PBEsol gives the band of the symmetric N-H stretch of weakly hydrogen-bonded NH2 bonded to Si (3 modes per cell) at the reacting site before the step N-H* + Mo(NtBu)2(NMe2)2 → N-Mo(NtBu)2(NMe2)* + HNMe2 on β-Si$_{3}$N$_{4}$(0001) with NH$_{2}$ and NH coverages of 6.0 and 6.0 nm⁻² (1.5 nm² cell) (remark: such values missed their lab check in r2SCAN+rVV10) a mean harmonic wavenumber weighted by IR intensity of 3366 cm-1.

HISS predicts that the H-decorated V_O near the interface of HfO$_{2}$/SiO$_{2}$/Si(001), model 2 (1.0 Å into the amorphous SiO2 from interface 1, the upper (001) face of Si against SiO2) (remark: one site in one model; shallow levels aren't counted) has a q(E$_{F}$ = E$_{VBM}$), Si of 1 e and a stable defect charge at the n-type limit of the Si gap (E$_{F}$ = E$_{CBM}$) of 0.00 e.

r2SCAN molecular dynamics gives the recoil ejection of O from the surface of O/W(110) (2×1), θ = 0.5 ML, threefold-hollow adsorption (kick 25° from the outward normal at a random open azimuth to the O atom, which has 3 O-W bonds to the surface and is outermost, 1.13 nm² cell at 0 K, one trajectory after a recoil of 8.207 eV) an O restoring force (t = 6.62 fs) of 5.21 eV/Å, an O restoring force (t = 13.71 fs) of 4.73 eV/Å, an O restoring force (t = 25.24 fs) of 1.66 eV/Å, an O restoring force (t = 40.36 fs) of 0.75 eV/Å, an O restoring force (t = 61.8 fs) of 0.21 eV/Å and an O restoring force (t = 88.57 fs) of 0.04 eV/Å.

r2SCAN + T-matrix gives Cr$_\text{In}$ in rhombohedral indium gallium zinc oxide (ZnInGaO$_{4}$) (R3m) (ordered model, neutral, 3 unpaired electrons) (remark: not checked against measurements; leaves out scattering by the defect's spin or reorientation; the real, disordered material conducts heat much less well) a first (lowest) phonon-scattering resonance frequency, from phase shifts, whether sharp or broad of 4.1 THz.

r2SCAN predicts that Pt$_\text{Ga}$ in beta-gallium(III) oxide (C2/m) (charge +1, on the Ga site with 6 O at 1.94 to 2.07 Å) (remark: such values missed their lab check, which had only other elements) has a mean Ga 2p BE shift vs. defect-free bulk in the initial-state approximation (2 atoms 3.1 Å from the defect centre, lower-valued of 2 groups at this distance) of 0.40 eV, a gallium 2p initial-state chemical shift in binding energy, referenced to the perfect lattice and averaged over the 2 atoms in the higher-valued of 2 distinct sets lying 3.1 Å from the centre of the defect of 0.46 eV, an initial-state Ga 2p core-level binding energy shift relative to the pristine crystal for an atom 3.3 Å from the defect center of 0.40 eV, a mean Ga 2p BE shift vs. defect-free bulk in the initial-state approximation (2 atoms 3.4 Å from the defect centre, lower-valued of 2 groups at this distance) of 0.35 eV and a Ga 2p BE shift vs. defect-free bulk in the initial-state approximation (single atom 3.4 Å from the defect centre, higher-valued of 2 environments at this distance) of 0.43 eV.

PBEsol gives Re_5 on a bare (110)-oriented rutile TiO$_{2}$ substrate (lowest form found, unreacted with the surface) (remark: the same calculation in r2SCAN+rVV10 missed its lab check; rests on an intact structure that is metastable against reacting with the surface; depends on the slab's thickness) an E$_{b}$/n relative to isolated adatoms (positive = attractive) of 2.45 eV and a ΔE for detaching one adatom to infinite separation on the surface of 3.45 eV.

rev-vdW-DF2 gives a bilayer of GaSe-type GaInS2 (S-In-Ga-S from the bottom) on SnS2 in AbC BccB stacking (sites lettered from the bottom, anions in capitals, strained to a common lattice) (remark: not checked against measurements) an energy relative to AbC AbbA stacking of 1.55 meV per unit cell, an interlayer gap Δz between the interfacial atomic planes of 3.001 Å, a potential step (top vacuum minus bottom vacuum) of 394.0 mV, an interlayer shear mode (SM) frequency for rigid layers of 16.5 cm-1 and an interlayer breathing mode frequency in the rigid-layer approximation of 31.1 cm-1.

r2SCAN+rVV10 gives polar orthorhombic (Pca21) ZrO2 with Ti on 12.5% of the cation sites ((111) film at 0% biaxial strain, one quasi-random Zr28Ti4O64 cell, lowest unconstrained path found for polarization reversal in 32 formula units) (remark: not checked against measurements) a transition-state energy for polarization switching, relative to the initial polar state of 17.7 meV per formula unit.

transition-state theory on RPBE with PBEsol's prefactor predicts that a single Au adatom at a B step (with a triangular microfacet) of Pt(111) (remark: the same calculation in r2SCAN+rVV10 missed its lab check on barriers; the program warned about an electronic state; only a scale, as the barrier is under 3 kT) has a terrace diffusion hop rate per path at 250 °C of 7.5e+10 s⁻¹ and a terrace diffusion hop rate per path at 400 °C of 1.4e+11 s⁻¹.

r2SCAN on HSE06 geometries predicts that the O$_\text{N}$-Fe$_\text{Ga}$ associate in gallium nitride (GaN) (charge +1, spin 5/2, about Cs symmetry, nucleus: N with 1 Fe at 1.94 Å and 3 Ga at 1.95 to 1.96 Å, 1.94 Å from the atom with the most spin) has a ¹⁴N NQCC of -0.62 MHz and a site spin magnetisation (Voronoi-cell integration) of 0.205 electrons.

transition-state theory with Eckart tunneling on ωB97M-V//ωB97X-D3(BJ) predicts that the gas-phase ligand exchange Pt(CH3)3Cp + SiH3N(CH3)2 → Pt(N(CH3)2)(CH3)2Cp + SiH3CH3 (remark: not checked against measurements) has a log10 P$_{rxn}$ (per collision, T = 100 °C, high-pressure limit) of -33.9, a log10 P$_{rxn}$ (per collision, T = 200 °C, high-pressure limit) of -28.4, a log10 P$_{rxn}$ (per collision, T = 300 °C, high-pressure limit) of -24.7 and a log10 P$_{rxn}$ (per collision, T = 400 °C, high-pressure limit) of -22.2.

harmonic transition-state theory on RPBE//rev-vdW-DF2 predicts that the reaction AlH2(N(CH3)3)* → AlH2* + N(CH3)3* on Al-terminated Ni2Al3(10-11) (remark: only an estimate, as no saddle converged) has a log10 k$_{fwd}$ (s⁻¹) at 200 °C of 8.4, a log10 k$_{fwd}$ (s⁻¹) at 300 °C of 9.4, a log10 k$_{fwd}$ (s⁻¹) at 400 °C of 10.1 and a log10 of the site-normalized backward rate constant in s⁻¹ at unit coverages, 300 °C of 9.9.

optB88-vdW//rev-vdW-DF2 gives the reaction Co(tmeda)Cl2* → Co(CH3N(CH3)CH2CHN(CH3)CH3)Cl2* + H* on Si-terminated CoSi2(111) precovered with 5.4 CH3 per nm² (1.49 nm² cell, tmeda: tetramethylethylenediamine) (remark: the same calculation in rev-vdW-DF2 missed its lab check on clean surfaces' barriers; the surface itself rearranges; only an estimate, as no saddle converged) a transition-state energy relative to the adsorbed reactant of 1.12 eV.

PBEsol gives Al$_{0.75}$Sc$_{0.25}$N in the flat-layer P6_3/mmc-type hexagonal structure (planarity imposed), with Mg on 8.33% and Zr on 8.33% of cation sites (stress-free, one quasi-random Al28Sc12Zr4Mg4N48 cell) (remark: not checked against measurements) an energy above the wurtzite phase of 19.8 meV per formula unit.

ωB97M-V/C-PCM//B3LYP-D4 gives HF$_{2}$⁻-mediated Zr–O bond cleavage in the ZrF$_{3}$-OSi(OH)$_{3}$ cluster model of zirconium silicate in aqueous solution (3 further explicit waters, etchant at 1 mol/L, a path on which the metal first binds the new group) (remark: this method missed its lab check; the change with temperature is unreliable; the metal has fewer neighbors than in many solids, so may react far more easily than its film; the metal may hold too few waters; ωB97M-V's barriers on metals are below measured ones; forms with a further bridge, which can be much lower, were left out) a log10 of the per-bond transition state theory rate in s⁻¹ at 80 °C in 1 M etchant of 7.2.

r2SCAN gives cubic niobium nitride (NbN) (Fm$\bar{3}$m) (under a constant hydrostatic pressure of 4 GPa, in tension along [100], other stresses relaxed, stress and strain counted from the hydrostatic state) (remark: in r2SCAN the structure is unstable, or nearly so, even before it's strained) a [010] lateral strain at a longitudinal tensile strain of 15% of -2.4 % and a [010] lateral strain at a longitudinal tensile strain of 17.5% of -2.8 %.

DD-PBE0 on HSE06 geometries predicts that Cr$_\text{Al}$ in aluminum nitride (AlN) (charge -1, spin 2, about C3v symmetry, nucleus: Al with 4 N at 1.88 to 1.90 Å, 5.36 Å from the atom with the most spin, mean of 6 alike) has a ²⁷Al quadrupolar coupling constant of 1.95 MHz and a site spin magnetisation (Voronoi-cell integration) of 0.001 electrons.

HSE06 on r2SCAN geometries gives GaSb (space group F-43m) doped with Cd to 1.1×10²¹ cm⁻³ (6.25% substitution of Ga) (periodic array of neutral dopants, at the undoped r2SCAN+rVV10 lattice, no spin-orbit coupling) (remark: this method missed its lab check) a computed E$_{g}$(doped) − E$_{g}$(undoped), taken between host-like band edges of -0.039 eV.

HISS gives a carbon vacancy near the interface of SiO$_{2}$ with the two polar faces of 4H-SiC in model 3 (1.2 Å into the 4H-SiC from interface 1, the Si face, (0001), of 4H-SiC against SiO2, at a site bonded to 4 Si) (remark: one site in one model; the defect moves or rebonds away from this site; the same calculation in HSE06 missed its lab check) a trap energy E$_{T}$ − E$_{V}$ for the +2/0 transition, with E$_{V}$ of 4H-SiC of 1.72 eV.

CCSD(T)//ωB97X-D3(BJ) gives gaseous GeCl2(NMe2) (name: dichloro(dimethylamido)germanium) (remark: not checked against measurements; the ion is at best metastable) an adiabatic ionization energy (AIE) of 7.27 eV.

r2SCAN predicts that substitutional Ga on the W site in amorphous WSi$_{2}$ (mean over sites) (remark: not checked against measurements; a learned potential made the glass; sites were chosen for an easy hop of the host's atom) has a ΔE‡ for the hop into a neighboring W vacancy of 0.67 eV.

PBEsol on HSE06 geometries gives the Va$_\text{Ga}$-B$_\text{Ga}$ associate in gallium arsenide (GaAs) (charge -1, spin 1, about Cs symmetry, nucleus: As with 4 Ga at 2.45 to 2.48 Å, 6.87 Å from the atom with the most spin, mean of 2 alike) (remark: the isotropic part lacks core polarization; in a test radical the isotropic part was over 25% off the all-electron value) an A$_{iso}$(⁷⁵As) of 7.78 MHz and a ⁷⁵As anisotropic HFCC (A∥ − A$_{iso}$)/2 of 7.87 MHz.

harmonic transition-state theory on RPBE//rev-vdW-DF2 predicts that H loss from adsorbed H$_{2}$O to give OH* and H* on Rh(211) after preadsorption of 1.7 C5H5 per nm² (1.78 nm² cell) (remark: the search may have missed a lower arrangement of the layer) has a log10 k$_{fwd}$ (s⁻¹) at 200 °C of 5.5, a log10 k$_{fwd}$ (s⁻¹) at 300 °C of 6.7, a log10 k$_{fwd}$ (s⁻¹) at 400 °C of 7.5 and a log10 of the site-normalized backward rate constant in s⁻¹ at unit coverages, 300 °C of 2.6.

PBEsol on r2SCAN geometries predicts that Zn on Ta's site in amorphous Ta75Si25 (mean over sites) (remark: not checked against measurements; a learned potential made the glass; sites were chosen for an easy hop of the host's atom) has an E$_{bind}$ to an adjacent Ta vacancy (> 0 for attraction) of 0.13 eV.

RPBE//rev-vdW-DF2 predicts that the decomposition of HCOOH* into CHOH* and O* over Ir(211) with MeCp preadsorbed at 1.6 × 10¹⁴ cm⁻² (1.82 nm² cell) (remark: the clean surface's cell may differ in width) has a transition-state energy relative to that on the clean surface, both referenced to the gas phase of -0.12 eV.

r2SCAN+rVV10 gives a freestanding Hf$_{0.5}$Zr$_{0.5}$O$_{2}$ membrane with ($\bar{1}$11) faces and 6 cation layers, derived from the monoclinic P21/c polymorph (Hf and Zr in alternate planes, with 2 H2O taken up on each face, doped with 1 Sr for Hf and 1 O vacancy per 44 Å² cell, dopants in the middle layers) (remark: not checked against measurements) a dissolution energy of rocksalt SrO with displaced host cations forming monoclinic HfO$_{2}$ of 1.658 eV per Sr.

rev-vdW-DF2 gives Ta(CH$_{3}$)$_{3}$Cl$_{2}$(ads) → Ta(CH$_{3}$)$_{2}$Cl$_{2}$(ads) + CH$_{3}$(ads) on the Si-terminated (10$\bar{1}$2) surface of TaSi$_{2}$ at a N(CH$_{3}$)$_{2}$ precoverage of 3.9 nm⁻² (1.53 nm² cell) (remark: this method missed its lab check on clean surfaces' barriers; the layer rearranges into a higher form than its reference, and a lower one may exist; getting through the layer probably has a higher barrier; it binds differently on the clean surface) a transition-state energy relative to that on the clean surface, both referenced to the gas phase of 2.67 eV.

B3LYP-D4/C-PCM predicts that the third intermediate in the aqueous cleavage of the Ge-N bond of GeF3-NHGe(OH)3 (a cluster model of the oxidised surface of a nitride of Ge) by water (3 further explicit waters, in pure water, associative path; at this point: adduct) has a Ge–N distance to the leaving group of 1.944 Å, a Ge–O distance to the incoming group of 1.785 Å and an angle between the newly formed bond and the leaving-group bond of 120 deg.

harmonic transition-state theory on RPBE//rev-vdW-DF2 predicts that the formation of Al(CH$_{3}$)$_{2}$* and Cl* from Al(CH$_{3}$)$_{2}$Cl* on the Al/Co-terminated CoAl(110) slab with Al preadsorbed at an areal density of 14.3 nm⁻² (0.91 nm² cell) (remark: an adsorbed state may be short-lived; further bonds break past the saddle) has a log10 of the site-normalized backward rate constant in s⁻¹ at unit coverages, 300 °C of 10.5.

HISS + one-dimensional multiphonon theory with HSE06 coupling predicts that Ag on Zn's site in zinc-blende ZnS (F-43m) (net spin 2 μB at charge +1 and 1 μB at charge 0) (remark: such values missed their lab check badly, and real capture can be far faster) has a hole capture cross-section σ$_{p}$ at 300 K via direct multiphonon emission, defect charge q = 0 before capture of 8.2e-15 cm².

r2SCAN+rVV10//rev-vdW-DF2 gives the reaction Si$_{2}$H$_{6}$* → SiH$_{3}$SiH$_{2}$* + H* on Ru/Si-terminated CsCl-type RuSi(110) precovered with 13.4 O per nm² (0.97 nm² cell) (remark: the same calculation in rev-vdW-DF2 missed its lab check on clean surfaces' barriers; the layer has a lower arrangement that the search missed; the saddle has no imaginary mode on a rigid slab; the surface itself rearranges; may include a further rebuilding of the surface; any barrier to entering the layer is left out; DFT didn't follow the whole path) a TS energy vs. gas-phase reactant of -0.32 eV.

LAK on r2SCAN geometries predicts that a Ga atom (with a share of the trapped electrons; neighbours O at 1.90, 1.94 and 2.16 Å; nearest metal Ga at 2.62 Å; 3.17 Å from the defect) at interstitial H (charge -1; as a hydroxyl; nearest metals Ga at 2.5 Å, In at 2.6 Å, Ga at 2.8 Å, In at 2.9 Å and Ga at 2.9 Å) in amorphous In-Ga oxide (In:Ga = 1:2) (remark: such values missed their lab check; a learned potential made the glass; metals trap two of the electrons, and in HSE06 such forms are almost never as stable as charge +1; includes a lasting rearrangement of the glass) has a quadrupole interaction constant C_Q of the ⁷¹Ga nucleus of -37.7 MHz and a η (EFG) of 0.74.